Simulation summary

Calculations on a free-standing (101) film of 8 cation layers cut from polar orthorhombic (Pca21) HfO2 (polar axis c, at +3% biaxial strain, bare) with r²SCAN+rVV10 (remark: not checked against measurements; it may have no barrier to the lower form; only metastable) yield an effective coordination number (ECN) in cation layer 1, counting from the positively polarised face of 4.8, an effective coordination number (ECN) in cation layer 2, counting from the positively polarised face of 6.3, an effective coordination number (ECN) in cation layer 3, counting from the positively polarised face of 6.5, an effective coordination number (ECN) in cation layer 4, counting from the positively polarised face of 6.3, an effective coordination number (ECN) in cation layer 5, counting from the positively polarised face of 6.3 and an effective coordination number (ECN) in cation layer 6, counting from the positively polarised face of 6.9.
Calculations on an In atom (neighbours O at 2.11, 2.14, 2.15, 2.19 and 2.23 Å; nearest metal Zn at 3.05 Å; 1.65 Å from the defect) at an O vacancy (charge +2; the missing O was bonded to 2 In and 2 Zn; nearest metals In at 1.6 Å, Zn at 2.8 Å, In at 2.8 Å, Zn at 3.2 Å and Zn at 3.2 Å) in amorphous In-Zn-O with In:Zn = 1:3 with HSE06 on r²SCAN geometries (remark: such values missed their lab check, which had only other elements; a learned potential made the glass; includes a lasting rearrangement of the glass) yield a C_Q (e²qQ/h) of ¹¹⁵In of 257 MHz and an electric field gradient asymmetry parameter of 0.58.
With DFT (r2SCAN), we obtain for Ga2O3 (C2/m) (β-gallia-type structure, axes b < c < a, β = 104°, in tension along [101], other stresses relaxed) a tensile stress (true) at 1% extension of 1.40 GPa, a tensile stress (true) at 2.5% extension of 3.46 GPa, a tensile stress (true) at 5% extension of 6.84 GPa, a tensile stress (true) at 7.5% extension of 9.87 GPa, a tensile stress (true) at 8.8% extension of 11.2 GPa and a tensile stress (true) at 10% extension of 12.1 GPa.
With r²SCAN+rVV10, we obtain for the etch step *NbCl2 + *Cl → NbCl3(g) (the Nb is an adatom, and takes Cl from the terrace) on Nb(110) with 4.9×10¹⁴ Cl/cm² on its terrace (1.23 nm² cell) (remark: not checked against measurements) a reaction energy with the adsorbed products as the final state of 0.14 eV.
With r²SCAN+rVV10 + harmonic transition-state theory on rescaled r²SCAN geometries and vibrations, we obtain for migration of the F interstitial in Ta₂N (tantalum heminitride) (P3̄1m, #162) (in the fastest direction, within the (001) plane, under 1 bar of F2, as if the solution stayed dilute and no compound formed) (remark: not checked against measurements; reaching this path from the most stable site may cost more) a log₁₀[Φ/(atoms m⁻¹ s⁻¹)] at 800 °C of 15.4.
Calculations on one Cu atom filling a single Pt vacancy 4.0 Å beneath the Si-terminated (011) facet of PtSi (axes b < a < c) with rev-vdW-DF2 (remark: this method missed its lab check on pure metals) yield a reaction energy ΔE for host + Cu(s) → Cu-substituted host + Pt(s) of 1.40 eV.
Calculations on the perovskite phase of CaZrO₃ ((001) film at 0% biaxial strain, space group Pnma, pseudocubic axes a ≤ b, single domain at 0 K and fixed strain) with DFT (PBEsol) (remark: not checked against measurements) yield an average static dielectric constant of 41.0, a static dielectric constant ε_s normal to the film plane of 32.1, a total (electronic + ionic) dielectric constant along a of 31.6, a static dielectric tensor component ε_bb of 59.4 and a c-axis static κ of 32.1.
With transition-state theory on rev-vdW-DF2//r²SCAN+rVV10, we obtain for the reaction SiMe2(nOct)(NMe2) → SiMe2(nOct)* + NMe2* (SiMe2(nOct)(NMe2) = (dimethylamino)dimethyl(octyl)silane) on bare copper(111) (1.48 nm² cell, gas at 10 Pa) (remark: this method missed its lab check on sticking probabilities; crowded by its periodic images; with estimated vibrations) a lg(k/s⁻¹) for the reaction starting from the adsorbed state, 250 °C of -5.1.
Calculations on butanethiol adsorbed on Co(0001), with a full layer of H in fcc hollows (0.84 nm² cell) with rev-vdW-DF2//r²SCAN+rVV10 (remark: not checked against measurements) yield an E_ads of the molecule (negative = bound) of -0.53 eV.
With detailed balance with unit sticking on optB88-vdW//rev-vdW-DF2, we obtain for TiI3 adsorbed on N/Ti-terminated TiN(100) (remark: the same calculation in rev-vdW-DF2 missed its lab check on binding energies) a log10 k_des (s⁻¹) at 200 °C of -19.7, a log10 k_des (s⁻¹) at 300 °C of -13.1 and a log10 k_des (s⁻¹) at 400 °C of -8.6.
With HSE06 on r²SCAN geometries, we obtain for an In atom (with a share of the trapped electrons; neighbours O at 2.14, 2.17, 2.19, 2.21 and 2.24 Å; nearest metal Ga at 2.74 Å; 4.63 Å from the defect) at interstitial H (charge -1; as a hydroxyl; nearest metals Ga at 2.5 Å, Ga at 2.7 Å, In at 2.8 Å, Ga at 3.2 Å and Zn at 3.2 Å) in InGaZnO₄ with an amorphous structure (remark: such values missed their lab check, which had only other elements; a learned potential made the glass; it may ionize in a larger cell; metals trap two of the electrons, and in HSE06 such forms are almost never as stable as charge +1; includes a lasting rearrangement of the glass) a C_Q (e²qQ/h) of ¹¹⁵In of 180 MHz and an electric field gradient asymmetry parameter of 0.74.
Calculations on BN* dissociation to B* and N* on the Si-terminated CoSi₂(111) surface with harmonic transition-state theory on rev-vdW-DF2 (remark: this method missed its lab check on barriers; the surface itself rearranges; the saddle has no imaginary mode on a rigid slab) yield a log10(k_rev/s⁻¹) at 300 °C, per site at unit coverages of 9.2.
Calculations on an O atom (bonded to H and C, and to Ru of the surface; donating an H bond to O) of intact adsorbed BuOH on Ru(0001), with a quarter layer of O in hcp hollows (2×2) (coverage 0.99 per nm²) with PBEsol ΔSCF on r²SCAN+rVV10 geometries (remark: its lab check passed, but had no case like this) yield a BE(O 1s) relative to the Fermi edge with single-line experimental calibration of 532.87 eV.
With transition-state theory with Eckart tunneling on ωB97M-V//ωB97X-D3(BJ), we obtain for SiCl₄ + SiH₃N(CH₃)₂ → SiCl₃N(CH₃)₂ + SiH₃Cl (gas-phase ligand exchange) (remark: not checked against measurements; part of the path wasn't followed, so the barrier may be higher) a log10 of the per-collision reaction probability at 100 °C in the high-pressure limit of -16.3, a log10 of the per-collision reaction probability at 200 °C in the high-pressure limit of -14.2, a log10 of the per-collision reaction probability at 300 °C in the high-pressure limit of -12.9 and a log10 of the per-collision reaction probability at 400 °C in the high-pressure limit of -11.9.
Calculations on the gas-phase dissociation ZnCl2(thf)⁺ → ZnCl2 + THF⁺ (thf: tetrahydrofuran) with ωB97M-V//ωB97X-D3(BJ) (remark: not checked against measurements) yield a 0 K dissociation energy of 0.20 eV.
Calculations on the aqueous cleavage of the Si-Si bond of SiH-Si across the dimer of a nine-atom cage cut from Si(100) and capped with H (a cluster model of silicon) by OH⁻ (3 further explicit waters, etchant at 1 mol/L, an alternative to the lowest path found, direct path with no adduct) with LC-ωPBE-D3(BJ)/SMD//B3LYP-D4 (remark: this method missed its lab check) yield a maximum Gibbs energy rise from the reactants or any minimum to a later transition state at 25 °C of 66.9 kJ mol⁻¹.
With harmonic transition-state theory on rev-vdW-DF2, we obtain for the reaction CH3CH2CH2CH2* → CH3CH2CHCH2* + H* on Ir(111) (remark: this method missed its lab check on barriers) a log10 of the rate constant of the forward reaction in s⁻¹ at 200 °C of 9.1, a log10 of the rate constant of the forward reaction in s⁻¹ at 300 °C of 9.8, a log10 of the rate constant of the forward reaction in s⁻¹ at 400 °C of 10.3 and a log10(k_rev/s⁻¹) at 300 °C, per site at unit coverages of 6.9.
Calculations on the Al_{Hf} defect in HfZrO₄ (hafnium zirconate) (Pc, #7) (polar orthorhombic phase, Hf and Zr in alternate (001) planes, charge +1, spin 1, about C1 symmetry, nucleus: Al with 5 O at 1.84 to 1.94 Å, part of the defect, 1.94 Å from the atom with the most spin) with r²SCAN on HSE06 geometries (remark: a lower, rearranged state exists) yield a ²⁷Al nuclear quadrupole coupling constant (NQCC) of 4.53 MHz and a N↑ − N↓ in the atom's Voronoi cell of -0.011 electrons.
With HSE06 on r²SCAN geometries, we obtain for a Ga atom (bonded to 4 O at 1.84 to 1.91 Å) in amorphous In-Ga-Zn-O (In:Ga:Zn = 2:1:1) (defect-free, quenched sample 4) (remark: such values missed their lab check; a learned potential made the glass) a ⁷¹Ga quadrupolar coupling constant C_Q of 12.6 MHz.
Calculations on an In atom (bonded to 5 O; 3.24 Å from the defect) at interstitial H (charge -1; as a hydroxyl; nearest metals In at 2.7 Å, In at 2.7 Å, In at 2.8 Å, In at 3.0 Å and In at 3.1 Å) in amorphous In2O3 with DFT (r2SCAN) (remark: not checked against measurements; a learned potential made the glass; it may ionize in a larger cell; metals trap two of the electrons, and in HSE06 such forms are almost never as stable as charge +1; without the cell's charged background, about 0.2 eV higher per unit of positive charge; with the core hole its sign may differ) yield an In 1s binding energy shift in the initial-state approximation, relative to the In mean in the pristine film of -0.07 eV and an initial-state indium 1s core-electron binding energy minus that of the same atom without the defect of 0.06 eV.
With transition-state theory on rev-vdW-DF2//r²SCAN+rVV10, we obtain for the reaction TaCl5 → TaCl4* + Cl* at a full inhibitor layer of (dimethylamino)trimethylsilane (bound by SiMe3(NMe2) → SiC5H14N* + ½ H2; 2.0 per nm²), less one molecule per cell, on bare tungsten(110) (1.48 nm² cell, gas at 10 Pa) (remark: not checked against measurements; with estimated vibrations) an Arrhenius activation energy referenced to the adsorbed state at 400 °C of 0.89 eV, a lg(k/s⁻¹) for the reaction starting from the adsorbed state, 400 °C of 6.6, a log10 k_r (reverse reaction, k_r in s⁻¹) at 400 °C of 4.6 and a log10(r_fwd / s⁻¹) per site at 400 °C, reverse reaction neglected of 4.0.
With PBEsol on r²SCAN+rVV10 geometries, we obtain for an MFM capacitor at V = 0 (film: Pca21 Hf₀.₅Zr₀.₅O₂ (001), both electrodes: Mo (110)) (8 cation planes thick, ordered alloy, bcc Mo strained to fit the film, abrupt single-domain model, polarization counted from cubic fluorite, with 1/2 H added for each outermost cation at its top interface, polarized toward the top interface) (remark: not checked against measurements) a change in electron barrier height at the top interface relative to the stoichiometric interface of 0.39 eV.
With r²SCAN+rVV10, we obtain for the reaction SiH3CH3(g) → SiH2CH3* + H* (dissociative adsorption) at two bonded surface atoms (bare Ge and bare Ge) on hydrogen-passivated germanium (110) surface outside the reaction site (1.36 nm² cell) a transition-state interatomic distance of the Si–Ge bond made in the reaction of 2.88 Å, a transition-state interatomic distance of the H–Ge bond made in the reaction of 1.64 Å, a TS bond length of the Si–H bond that is cleaved of 1.87 Å and a lower bound on the TS imaginary frequency of 279 cm⁻¹.
With transition-state theory on ωB97M-V//r²SCAN+rVV10, we obtain for MoO2Cl2 adsorbed on a full inhibitor layer of 1,3-diisopropylimidazol-2-ylidene (bound by IiPr → IiPr*; 0.9 per nm²) on amorphous Al₂O₃ surface with an OH density of 7.2 nm⁻² (1.11 nm² cell, gas at 10 Pa) (remark: not checked against measurements; one patch of a glass that a learned potential made; the slab has a lower form; with estimated vibrations) a log10 of the equilibrium fractional coverage of the molecular (non-dissociated) precursor state at 400 °C, ignoring its reactions of -0.5.